| formula | symmetry | system | functional | remark | result | measured |
|---|---|---|---|---|---|---|
| S7SeTaW3 | P3m1, no. 156 | - | PBE+D3(BJ) | - | energy of formation -0.96 eV per atom | - |
| ordered Si0.5Ge0.5C7 | Imm2, no. 44 | - | PBE | - | hole mass (harmonic mean over directions) 0.530 m_e | - |
| half-Heusler GeHfPt | F-43m, no. 216 | - | LDA | - | hole mass (harmonic mean over directions) 0.352 m_e; shear modulus (Hill average) 69.75 GPa; Young's modulus (Hill average) 185.8 GPa; elastic constant C11 249.9 GPa; elastic constant C12 151.7 GPa | - |
| HfO2SSn | P4/mmm, no. 123 | at p = 4 GPa | PBE | - | volume 17.0 Å³ per atom | - |
| Cd3Pd | Pm-3m, no. 221 | - | PBE | - | volume 19.3 Å³ per atom | - |
| ordered Sc0.875Al0.125N | C2/m, no. 12 | uniaxially strained by +1% along [010] | PBEsol | - | volume 10.9 Å³ per atom | - |
| CoMoNiSi6 | I4mm, no. 107 | (001) plane strained biaxially by +3% | WC | - | density of states within about 0.2 eV of the Fermi level 0.368 states/eV per atom | - |
| Br3Li2 | R-3c, no. 167 | at the lattice parameters of Li2I3 | PBE | - | density of states within about 0.2 eV of the Fermi level 1.381 states/eV per atom | - |
| HfS3Se3W2 | - | nanosheet, under an in-plane biaxial strain of +1.5% | PBEsol | - | lowest optical phonon at the zone centre (negative if imaginary) 60.28 cm⁻¹ | - |
| ordered Sn0.75Si0.25O2 | C2/m, no. 12 | - | PET-OMAD-S (machine-learned potential) | - | volume 11.0 Å³ per atom | - |
| aluminium arsenide | - | - | HSE06@PBE | - | theoretical band gap 2.13 eV | band gap 2.16 eV (cubic, indirect) |
| MoN3W2 | P-6m2, no. 187 | (0001) plane strained biaxially by +2% | PBE | - | volume 10.7 Å³ per atom | - |
| Fe2CoNi | P-6m2 | - | PET-OMat-S (machine-learned potential) | - | elastic constant C44 79.69 GPa; Poisson's ratio (Hill average) 0.290; longitudinal speed of sound in a polycrystal 6.167 km/s; transverse speed of sound in a polycrystal 3.353 km/s; elastic Debye temperature 513.5 K | - |
| As4CZr4 | I4/mmm, no. 139 | at p = 1.5 GPa | PBE | - | theoretical band gap 0.00 eV | - |
| AsFeOsSb3 | Pm, no. 6 | uniaxially strained by -3% along [010] | SevenNet-l3i5 (machine-learned potential) | - | volume 19.3 Å³ per atom | - |
| AuInSn | P3m1, no. 156 | - | TPSS | - | density of states within about 0.2 eV of the Fermi level 0.416 states/eV per atom; mean Fermi velocity 10.56 10⁵ m/s | - |
| ordered SnSe0.5Te0.5 | Amm2, no. 38 | (001) plane strained biaxially by +3% | LDA | - | theoretical band gap 0.38 eV | - |
| BaEuSi4 | P-3m1, no. 164 | - | PET-OMat-S (machine-learned potential) | - | volume 23.1 Å³ per atom | - |
| CoNiSi2 | Pmc21, no. 26 | - | PBE | - | lattice constant a 3.128 Å; lattice constant b 5.829 Å; lattice constant c 5.246 Å; density 6.035 g/cm³; mean distance to the nearest neighbour 2.279 Å; shortest distance from Si to its first shell of neighbours 2.262 Å | - |
| ordered Co2Si0.5Ge0.5 | P-6m2, no. 187 | - | PBE | - | density of states within about 0.2 eV of the Fermi level 1.022 states/eV per atom | - |
| ordered In0.875Al0.125N | Pm, no. 6 | (001) plane strained biaxially by -0.5% | r2SCAN | - | lattice constant a 6.028 Å; lattice constant b 3.468 Å; lattice constant c 11.34 Å; density 6.602 g/cm³; mean distance to the nearest neighbour 2.083 Å; shortest distance from In to its first shell of neighbours 2.125 Å | - |
| NiPtAg2Ru4 | P4/mmm | - | PBEsol | - | density of states within about 0.4 eV of the Fermi level 1.531 states/eV per atom | - |
| Cu3PS2Se2 | C2, no. 5 | applied [100]–[010] shear of +4.5% | PET-OMat-S (machine-learned potential) | - | energy relative to the unstrained cell 5.226 meV/atom; shear stress 1.954 GPa | - |
| AuSbO2 | P4mm | - | PBE | doubtful: the cell is unstable against strain in DFT | elastic constant C11 -4.83 GPa; elastic constant C12 187.5 GPa; elastic constant C13 41.00 GPa; elastic constant C33 57.73 GPa; elastic constant C44 -43.23 GPa | - |
| ordered ZnS0.5Se0.5 | P-4m2, no. 115 | - | GW (G₀W₀@PBE) | - | theoretical smallest direct gap 2.538 eV | - |
| Na2CO3 | C2/m | -1.5% biaxial strain in the (001) plane | PBEsol | - | theoretical smallest direct gap 4.019 eV | - |
| TiNbN2 | P4/mmm | - | LDA | doubtful: it includes the strain energy of another functional's geometry | energy of formation -1.80 eV per atom | - |
| Al2NP | P3m1, no. 156 | - | PBE | - | lowest optical phonon at the zone centre (negative if imaginary) 148.7 cm⁻¹ | - |
| AuIn4 | I4/mmm, no. 139 | - | PBE | - | energy of formation -0.06 eV per atom | - |
| AgO4I | I-42m | -1% biaxial strain in the (001) plane | vdW-DF-C09 | - | energy relative to the unstrained cell 0.882 meV/atom; mean in-plane stress, positive in tension -0.947 GPa | - |
| As7Ga6In | R3m, no. 160 | at p = 6 GPa | MACE-MPA-0 (machine-learned potential) | - | volume 22.6 Å³ per atom | - |
| MnO5SrTa | C2/c, no. 15 | - | PBE+U | - | net moment 0.00 μB per atom | - |